Computed values

SrCaCuSb (I-4m2)
functional: DFT-r2SCAN
density: 4.654 g/cm³
mean distance to the nearest neighbour: 3.310 Å
mean distance from Sr to its 8 nearest neighbours: 3.310 Å
mean distance from Ca to its 8 nearest neighbours: 3.310 Å

Mg2Pd2Ag9Au3 (Amm2)
functional: DFT-r2SCAN
density: 11.14 g/cm³
mean distance from Au to its 12 nearest neighbours: 2.904 Å
mean distance from Ag to its 12 nearest neighbours: 2.888 Å

V9Te8 (P1, #1)
functional: DFT-PBEsol
density: 7.272 g/cm³
mean distance to the nearest neighbour: 2.564 Å
lattice constant a: 6.995 Å
lattice constant b: 7.098 Å
lattice constant c: 7.352 Å
mean distance from Te to its 5 nearest neighbours: 2.721 Å

Al4Pd3PtSr2 (P-4m2, #115)
functional: DFT-r2SCAN
density: 6.626 g/cm³
mean distance to the nearest neighbour: 2.699 Å
mean distance from Pt to its 4 nearest neighbours: 2.517 Å

Hf2FeCo3Ni3 (P1)
functional: DFT-r2SCAN
density: 11.06 g/cm³
mean distance to the nearest neighbour: 2.434 Å
lattice constant a: 4.670 Å
lattice constant b: 4.711 Å
lattice constant c: 6.225 Å
mean distance from Co to its 8 nearest neighbours: 2.513 Å

Sn4SO2Se3Te2 (Pm, #6)
functional: r²SCAN+rVV10
density: 5.422 g/cm³
mean distance to the nearest neighbour: 2.412 Å
lattice constant a: 6.121 Å
lattice constant b: 3.743 Å
lattice constant c: 13.78 Å
β of the conventional cell: 90.23 °

PbSn3La4O4 (I4mm, #107)
functional: DFT-r2SCAN
density: 6.913 g/cm³
mean distance to the nearest neighbour: 2.634 Å
lattice constant a: 5.810 Å
lattice constant c: 16.83 Å
mean distance from Sn to its 4 nearest neighbours: 3.150 Å
mean distance from Pb to its 4 nearest neighbours: 3.160 Å

AgAu4Sn (C2/m)
functional: DFT-r2SCAN
density: 15.24 g/cm³
mean distance to the nearest neighbour: 2.933 Å
lattice constant a: 5.084 Å
lattice constant b: 8.913 Å
lattice constant c: 5.075 Å
β of the conventional cell: 106.0 °

Hg2CdZn3S6 (P1, #1)
functional: DFT-HSE06
density: 5.506 g/cm³
mean distance to the nearest neighbour: 2.400 Å
lattice constant a: 6.542 Å
lattice constant b: 6.927 Å
lattice constant c: 6.931 Å
mean distance from Cd to its 4 nearest neighbours: 2.531 Å

SnZn5CaLi5 (Cm, #8)
functional: DFT-PBEsol
density: 4.244 g/cm³
mean distance to the nearest neighbour: 2.664 Å
lattice constant a: 14.96 Å
lattice constant b: 4.451 Å
lattice constant c: 6.846 Å
β of the conventional cell: 116.7 °

Pt6TeSe5 (R32)
functional: DFT-r2SCAN
density: 11.99 g/cm³
mean distance to the nearest neighbour: 2.573 Å
lattice constant a: 6.982 Å
lattice constant c: 16.66 Å
mean distance from Te to its 6 nearest neighbours: 2.714 Å
mean distance from Se to its 6 nearest neighbours: 2.716 Å

BaIn2O4 (R-3m)
functional: DFT-r2SCAN
density: 5.922 g/cm³
mean distance to the nearest neighbour: 2.121 Å
mean distance from Ba to its 6 nearest neighbours: 2.643 Å